DFT results

formula & symmetry & method & remark & ΔE$_f$ [eV atom⁻¹] \\
\hline
monoclinic ordered In$_{0.8}$Ga$_{0.2}$As$_{0.6}$Sb$_{0.4}$ & Cm, #8 & SevenNet-l3i5+D3(BJ) (machine-learned potential) & - & -0.13 \\
Na2CdSbH & P4/mmm & r2SCAN meta-GGA & - & -0.28 \\
monoclinic GaMoO$_3$ & P2$_1$/m, #11 & DFT-LDA & not the ground state; doubtful: it includes the strain energy of another functional's geometry & -1.58 \\
Ti3Fe3Ir3In2Ga & Imm2 & r2SCAN+rVV10 & - & -0.42 \\
orthorhombic CsMg$_{3}$ZnPAs$_{2}$ & Pmm2, #25 & DFT-LDA & - & -0.60 \\
tetragonal Sc$_4$P$_3$Se & I4/mmm, #139 & DFT (PBEsol) & - & -1.64 \\
monoclinic ordered In$_{0.5}$Ga$_{0.25}$Al$_{0.25}$Sb$_{0.25}$As$_{0.5}$P$_{0.25}$ & Cm, #8 & r2SCAN meta-GGA & - & -0.37 \\
cubic antiperovskite Mg$_3$NAs & - & DFT-LDA & - & -0.81 \\